r2SCAN run on tetragonal Zn4LaCd (P4/mmm) finished: volume = 19.1 Å³/atom
MN15-L run on tetragonal Y3Mg2In (P4/mmm) finished: density of states within about 0.2 eV of the Fermi level = 0.941 states/eV per atom